Task: estimate the RPBE//r2SCAN+rVV10 result for a neutral Te atom on Ge's site in H/Ge(001)-(2×1) (1.28 nm² surface cell) (remark: r2SCAN+rVV10 missed its lab check).
Answer: segregation energy from layer 9 to layer 2, negative if favorable -0.44 eV, E_seg, 9th → 3rd layer, between dimer rows (negative if favorable) -0.25 eV, layer-9-to-layer-4 segregation energy, inter-row position, negative values favour segregation -0.21 eV, energy change on moving the atom from the ninth to the fourth layer, beneath a dimer row 0.09 eV, E(layer 6) − E(layer 9) -0.02 eV and E_seg from the 9th to the 1st (top) atomic layer with that site's H going to the gas as ½ H2, negative if favorable -1.76 eV

Q: What does HSE06-D3(BJ)//r2SCAN+rVV10 give for a neutral C atom on Si's site in clean silicon (001) surface with a 2×1 reconstruction (2.36 nm² surface cell) (remark: r2SCAN+rVV10 missed its lab check)?
A: The segregation energy from layer 9 to layer 2, negative if favorable is -0.18 eV.

Task: estimate the rev-vdW-DF2//r2SCAN+rVV10 result for a neutral N atom on Si's site in Si(001)-(2×1)-H surface with the in-plane lattice strained +1.5% from its unstrained value (2.44 nm² surface cell) (remark: r2SCAN+rVV10 missed its lab check; includes a rearrangement of the surface; the dopant has lost some of that site's bonds).
Answer: segregation energy from layer 9 to layer 2, negative if favorable -0.89 eV